Simulation summary

Crystal  Symmetry  Functional  Shear modulus of elasticity [GPa]  Young's modulus [GPa]  measured
manganese tungsten oxide Mn3WO6  R-3, rhombohedral  r²SCAN+U+rVV10  49  131  -
thorium chromium boride ThCr2B6  Immm, orthorhombic  r²SCAN  223  517  -
strontium nickel silicide SrNiSi3  I4mm, tetragonal  r²SCAN  64  157  -
sodium palladium phosphide Na2Pd6P  Fm-3m, cubic  r²SCAN  28  78  -
WC-type VN  P-6m2  r²SCAN  279  664  VN (NaCl type, Fm-3m): shear modulus = 142 GPa; VN (cubic, Fm-3m): Young's modulus = 380 GPa (298 K)
intermetallic PaNi3  P63/mmc, hexagonal  r²SCAN  52  142  -
FeCa3Si2O8  Pmc21, orthorhombic  r²SCAN+U  42  112  -
Al2MgTe2S2  R-3m, rhombohedral  r²SCAN+rVV10  19  48  -
CeMgP2O8  I-4m2, tetragonal  r²SCAN+rVV10  54  143  -
thulium copper molybdenum oxide TmCuMo2O8  C2/c, monoclinic  r²SCAN  55  146  -
intermetallic Ti2NbBi  P4/mmm, tetragonal  r²SCAN  63  161  -
V5Ge3C  P63/mcm, hexagonal  r²SCAN  108  258  -